At the PBEsol on r2SCAN geometries level, a recoiling Mo atom in MoS2 (2H polytype, bonded to 6 S, 150-atom cell at 0 K, at r2SCAN+rVV10's lattice, kicked along [-1 0.73 0.27 -0.02], 55° from pointing at a bonded neighbour, on a line that passes 0.8 Å from the Mo atom 3.1 Å ahead, one trajectory after a recoil of 42.8 eV) (remark: not checked against measurements) shows a trajectory's peak potential energy above that of the defect-free crystal of 30.76 eV.

At the PBEsol on r2SCAN geometries level, a lattice Al atom given an initial recoil energy in AlAs [F-43m] (4-fold coordinated by As, 144 atoms in the cell, 0 K, knock-on direction ≈3° from [100] and 53° from an outward bond vector, As atom 4.3 Å ahead and 1.8 Å off that line, one run with recoil energy 24.8 eV) (remark: not checked against measurements) shows a trajectory's peak potential energy above that of the defect-free crystal of 16.08 eV.

According to HSE06 on r2SCAN geometries, a lattice As atom given an initial recoil energy in ordered In0.5Ga0.5As (CuAu-ordered zinc blende, PKA bonded to 2 Ga and 2 In, 144-atom supercell, 0 K, recoil along [1 -0.47 -0.69], 56° from the nearest bond direction, impact parameter 1.2 Å to the In atom 4.8 Å ahead, single trajectory at E_PKA = 13.1 eV) (remark: not checked against measurements) has a trajectory's peak potential energy above that of the defect-free crystal of 10.49 eV.

At the PBEsol on r2SCAN geometries level, a lattice Sb atom given an initial recoil energy in GaSb [F-43m] (E_PKA = 11.9 eV, one run, T = 0 K, 144 atoms, CN = 4 (Ga), initial velocity along [0.32 -0.48 1], 26° off the PKA→bonded neighbor vector, impact parameter b = 1.2 Å to Ga 2.4 Å ahead) (remark: not checked against measurements) shows a trajectory's peak potential energy above that of the defect-free crystal of 8.07 eV.

According to HSE06 on r2SCAN geometries, a lattice F atom given an initial recoil energy in AlF3 (α-AlF3, CN = 2 (Al), 176 atoms, 0 K, knock-on ~3° from [10-10], 49° from the closest bond, miss distance 0.3 Å to the F atom 5.0 Å in front, one MD run with 29.7 eV PKA energy) (remark: not checked against measurements) has a trajectory's peak potential energy above that of the defect-free crystal of 22.51 eV.

According to r2SCAN molecular dynamics, a lattice O atom given an initial recoil energy in ZnGaInO4 (layered, Ga/Zn-ordered structure, axes b < a < c, bonded to 2 Ga and 2 Zn, 182-atom cell at 0 K, kicked about 3° off [010], 33° from pointing at a bonded neighbour, on a line that passes 0.2 Å from the O atom 3.3 Å ahead, one trajectory after a recoil of 17.2 eV) (remark: may be off, as a trajectory didn't conserve energy well; may depend on the k-points and the cell's size) has a potential energy relative to the perfect crystal at 3.12 fs of 1.68 eV, a potential energy relative to the perfect crystal at 3.91 fs of 2.75 eV, a potential energy relative to the perfect crystal at 5.5 fs of 5.49 eV, a potential energy relative to the perfect crystal at 9.03 fs of 6.85 eV, a potential energy relative to the perfect crystal at 13.18 fs of 4.73 eV and a potential energy relative to the perfect crystal at 18.38 fs of 7.02 eV.

At the RPBE on r2SCAN geometries level, a lattice Si atom given an initial recoil energy in SiC [P63mc] (single 81 eV recoil event, 4H structure, one of the nonequivalent lattice sites, 4-fold coordinated by C, 192-atom simulation cell, T = 0 K, initial velocity along [1 -0.61 -0.39 0.7] at 33° to a nearest-neighbor direction, aimed 0.7 Å wide of the Si atom 3.0 Å ahead) (remark: not checked against measurements) shows a trajectory's peak potential energy above that of the defect-free crystal of 61.22 eV.

At the PBEsol on r2SCAN geometries level, a lattice Si atom given an initial recoil energy in ordered Si0.5Ge0.5 [F-43m] (E_PKA = 29.7 eV, one run, T = 0 K, 144 atoms, CN = 4 (Ge), initial velocity along [-1 0.15 0.55], 46° off the PKA→bonded neighbor vector, impact parameter b = 1.1 Å to Ge 4.5 Å ahead) (remark: not checked against measurements) shows a trajectory's peak potential energy above that of the defect-free crystal of 20.21 eV.

At the PBEsol on r2SCAN geometries level, a recoiling B atom in BN (hexagonal BN structure, bonded to 3 N, 192-atom cell at 0 K, at r2SCAN+rVV10's lattice, kicked along [-0.46 -0.54 1 -0.4], 46° from pointing at a bonded neighbour, on a line that passes 1.0 Å from the N atom 1.0 Å ahead, one trajectory after a recoil of 24.8 eV) (remark: not checked against measurements) shows a trajectory's peak potential energy above that of the defect-free crystal of 19.72 eV.